Calculated properties

Calculations on SbSe2 [C2/m] with HSE06+D3 yield a formation energy of -0.24 eV/atom.

Calculations on NaZn2GaSe4 [#82] with r²SCAN+rVV10 yield a density of 4.61 g/cm³, an energy above competing phases of 73 meV/atom and a cohesive energy of 3.13 eV/atom.